compound; symmetry; case; functional; remark; result
Si3H8(a) + Cl(a) → SiH3SiH2SiH2(a) + HCl(a) on Mo3Si(110) (Si-terminated); -; -; harmonic transition-state theory on RPBE//rev-vdW-DF2; -; "common logarithm of the rate constant of the forward reaction in s⁻¹ per site, at 200 °C and unit coverages 0.9; common logarithm of the rate constant of the forward reaction in s⁻¹ per site, at 300 °C and unit coverages 3.0; common logarithm of the rate constant of the forward reaction in s⁻¹ per site, at 400 °C and unit coverages 4.5"
N-doped Ir(111) (one substitutional dopant, site 4.4 Å below the surface); -; N does not stay on-site when relaxed; RPBE on rescaled rev-vdW-DF2 geometries; the same calculation in rev-vdW-DF2 missed its lab check on pure metals; ΔE for host + NH3(g) → host with N in place of one Ir + 3/2 H2(g) + Ir(s) 4.73 eV
bare Cu(111) versus amorphous SiO2 with 4.1 OH per nm²; -; "initial uptake of (cyclopentadienyl)tris(dimethylamido)hafnium after the inhibitor bis(dimethylamino)dimethylsilane (100 Pa; a full layer wherever it stays), precursor at 10 Pa"; transition-state theory on rev-vdW-DF2//r2SCAN+rVV10 (no better than guessing on published processes); "this method missed its lab check on sticking probabilities; first steps on ideal surfaces, not a film's selectivity; one patch of a glass that a learned potential made; the slab has a lower form; this approach missed its lab check on selectivity; uptake on Cu(111) may be too high; uptake on SiO2 is rough"; "log10 uptake rate on Cu(111) minus log10 uptake rate on SiO2 at 150 °C 10.4; log10 uptake rate on Cu(111) minus log10 uptake rate on SiO2 at 250 °C 9.0"
P42/nmc-phase Hf0.5Zr0.5O2 with 3.12% O-site vacancies left uncompensated; -; in-plane lattice fixed to the polar phase's (001) plane at 0% biaxial strain, most stable orientation of this phase, one Hf16Zr16O62 special quasirandom structure; r2SCAN+rVV10; -; "effective coordination number of Hf 6.3; average bond distance of Hf to its bonded neighbors 2.129 Å; effective coordination number of Zr 6.2; average bond distance of Zr to its bonded neighbors 2.153 Å; effective coordination number of O 3.2; average bond distance of O to its bonded neighbors 2.140 Å"
gaseous B(tBu)Cl2; -; name: (tert-butyl)dichloroborane; ωB97X-D3(BJ); -; "net atomic charge of boron in the Hirshfeld scheme 0.17 e; net Hirshfeld charge on the tert-butyl fragment -0.03 e; Hirshfeld charge q(Cl) per atom -0.07 e"
cubic ordered InAs0.25P0.75; P-43m; F interstitial defect (F_{i}), atomically ordered alloy; HSE06; -; "nearest-neighbor F-P distance (charge state +1) 1.70 Å; nearest-neighbor F-In distance (charge state -1) 2.38 Å"
breaking of the Si-N bond by H2F3⁻(aq) in SiN_x modeled as the cluster Si(NHSiH3)2(OH)-NHSiH3; -; 3 added explicit waters, c(etchant) = 1 mol/L, associative path instead of the lowest path located; LC-ωPBE-D3(BJ)/SMD//B3LYP-D4; "this method missed its lab check; ωB97M-V's Si-N barriers are far below those from measured etch rates"; free energy of activation ΔG_act (25 °C, max. rise from reactants or any prior minimum) 45.3 kJ mol⁻¹
Ge(100)-(2×1), with one H on each dimer atom; -; etch step (*Ge)2(*GeH)GeH + F(g) → (*Ge)2(*GeH)Ge• + HF(g) (F• taking H), 1.28 nm² cell; RPBE//r2SCAN+rVV10; not checked against measurements; "overall reaction energy (isolated reactants to isolated products) -2.99 eV; reaction energy before product desorption (relative to isolated reactants) -2.98 eV; desorption energy of the gas-phase product -0.01 eV"
the aqueous equilibrium [In(H2O)6]³⁺ + C2H3N ⇌ [In(C2H3N)(H2O)5]³⁺ + H2O; -; ligand, in any protonation state: acetonitrile; DLPNO-CCSD(T)/CBS//B3LYP-D4 plus ωB97M-V/SMD solvation with no outer waters; "the same calculation in ωB97M-V/SMD missed its lab check; the method's mean absolute error on like measurements is 9.5 log units"; log stability constant (log₁₀ K) at 25 °C -2.3
aniline adsorbed on fluorinated monoclinic ZrO2(-111), with 18.0 F per nm²; -; coverage 0.75 per nm², intact; r2SCAN+rVV10; "the surface is metastable, as it has a lower form; a bond of the surface opens"; "adsorbate net charge from Bader analysis 0.17 e; adsorption-induced vacuum level shift -0.67 eV"
(2×1)-reconstructed Si(100) surface with each dimer capped by one OH and one H and all OH on the same side of the row; -; band of the O-H stretch of OH bonded to Si (2 modes per cell) at the reacting site before the step O-H* + MoO2Cl2 → O-MoO2Cl* + HCl, computational cell 1.2 nm² in area; PBEsol; -; intensity-weighted average harmonic wavenumber 3675 cm-1
an O vacancy near the interface of amorphous Al2O3 on amorphous InGaZnO4; -; 0.6 Å into the amorphous Al2O3 from interface 1, total charge +2, reaction: H in the O vacancy + H on a nearby anion → the vacancy + H2; HISS + transition-state theory with a kT/h prefactor; "one path at one site in one model; not checked against measurements"; "log10 of the ZPE-corrected forward rate constant in s⁻¹ at 125 °C -3.7; log10 of the ZPE-corrected forward rate constant in s⁻¹ at 400 °C 3.3; log10 k_r (s⁻¹, ZPE-corrected, T = 125 °C) 3.3; log10 k_r (s⁻¹, ZPE-corrected, T = 400 °C) 7.5"
amorphous In-Ga-Zn oxide (In:Ga:Zn = 1:2:1); -; "Ga atom (with a share of the trapped electrons; neighbours O at 1.90, 1.99, 2.00 and 2.20 Å; nearest metal Zn at 2.45 Å; 2.6 Å from the defect) at interstitial H (charge -1; as a hydroxyl; nearest metals Ga at 2.5 Å, Ga at 2.6 Å, Ga at 2.6 Å, Ga at 2.6 Å and In at 2.6 Å)"; LAK ΔSCF on r2SCAN geometries; "not checked against measurements; a learned potential made the glass; metals trap two of the electrons, and in HSE06 such forms are almost never as stable as charge +1; without the cell's charged background, about 0.2 eV higher per unit of positive charge"; gallium 2p core-level binding energy minus its mean value in the film without defects -0.86 eV
Zn at the Σ5 (001) twist grain boundary in fcc Rh; -; one solute atom per 0.72 nm²; PBEsol; the same calculation in r2SCAN missed its lab check; solute segregation energy to the lowest-energy site from a substitutional site in bulk Rh (negative if bound) -0.26 eV
amorphous Si2N2O functionalized with NH2 at 1.7/nm², OH at 3.4/nm² and NH at 3.4/nm²; -; reaction O-H* + SiMe3(NMe2) → O-SiMe3* + HNMe2 (SiMe3(NMe2) = (dimethylamino)trimethylsilane), 1.18 nm² of surface per supercell; ωB97M-V//r2SCAN+rVV10; "r2SCAN+rVV10 missed its lab check on barriers; its edge-sharing tetrahedra may be unusually reactive; one patch of a glass that a learned potential made; the slab has a lower form"; "activation barrier from the adsorbed state 0.52 eV; E_TS relative to the separated reactants -0.31 eV"
trigonal tellurium; P3_121; H at a substitutional site (H_{Te}); r2SCAN+rVV10; -; "QTAIM charge of the H atom with the defect in the +1 charge state -0.21 e; QTAIM charge of the H atom with the defect in the -1 charge state -0.21 e"
the gas-phase ion-pair formation e⁻ + AlCpH → AlCp⁺ + H⁻ + e⁻; -; -; ωB97M-V//ωB97X-D3(BJ); not checked against measurements; 0 K thermochemical threshold energy 7.97 eV
methyl-functionalized amorphous SiO2 (model of SiOCH) with 2.8 Si-CH3/nm² and 1.4 OH/nm²; -; "reaction O-H* + MoO2Cl2 → O-MoO2Cl* + HCl at a full inhibitor layer of acetylacetone (enol) (bound by Hacac + OH* → C5H7O2* + H2O; 0.7 per nm²), 1.45 nm² of surface per supercell"; r2SCAN+rVV10; "not checked against measurements; one patch of a glass that a learned potential made; the slab may have a lower form"; "E_TS relative to the separated reactants 1.31 eV; activation barrier from the adsorbed state 1.79 eV; ΔE, separated reactants → adsorbed products 0.34 eV; overall reaction energy, separated reactants to separated products 0.73 eV"
amorphous phase of In-Ga-Zn-O with 1:3:2 cation stoichiometry; -; O atom (bonded to 2 Ga and 1 Zn at 1.84 to 2.03 Å), quenched structure 5, no defects; r2SCAN with semicore states; "such values missed their lab check; a learned potential made the glass"; ¹⁷O quadrupolar coupling constant C_Q 3.77 MHz
monoclinic InGaZnO4 (IGZO); P2/m; F–Li complex (F_{O}–Li_{Zn}), Ga and Zn ordered in rows, charge 0, on the O site with 1 Zn at 1.98 Å and 3 In at 2.15 to 2.17 Å, atom: Li with 4 O at 1.94 to 2.18 Å and 1 F at 2.10 Å, part of the defect; PBEsol ΔSCF on r2SCAN geometries; such values missed their lab check, which had only other elements; Li 1s binding energy minus that of lithium substituting for zinc in charge state -1 0.56 eV
CH3I* on W(110); -; -; rev-vdW-DF2; -; "ΔE_ZPE,ads 0 eV; q_ads (Bader) -0.05 e; work function change upon adsorption at one adsorbate per 1.14 nm² -0.78 eV; harmonic ν_max of the adsorbate 3104 cm-1"
wurtzite ZnO with 4.17% Li and 4.17% Ga on the cation sublattice; -; fully relaxed Zn44Li2Ga2O48 supercell, one special quasi-random structure; r2SCAN+rVV10; -; "mean Z*_⊥(Zn), perpendicular to c 2.08 e; mean c-axis Born effective charge of Zn 2.12 e; mean Z*_⊥(Li), perpendicular to c 1.03 e; mean c-axis Born effective charge of Li 1.08 e; mean Z*_⊥(Ga), perpendicular to c 2.75 e; mean c-axis Born effective charge of Ga 2.80 e"
4H-SiC; P63mc; Ti on Si's site next to a vacancy of Si, 4H polytype, charge -2, spin 1, on the hexagonal site of Si and the quasi-cubic site of Si, about Cs symmetry, nucleus: Si with 4 C at 1.84 to 1.91 Å, 3.65 Å from the atom with the most spin; HSE06; -; "spin density integrated over the atom's Voronoi cell 0.001 electrons; local s-channel spin population (PAW-sphere projection) -0.003 electrons; integrated p spin density inside the atomic PAW sphere -0.006 electrons; atomic d spin population ρ_d (PAW sphere) 0.007 electrons"
amorphous phase of In-Ga-Zn-O with 2:2:1 cation stoichiometry; -; Zn atom (bonded to 4 O at 1.97 to 2.04 Å), quenched structure 5, no defects; r2SCAN; "such values missed their lab check; a learned potential made the glass"; "⁶⁷Zn quadrupole coupling constant (C_Q) -11.2 MHz; η_Q 0.52"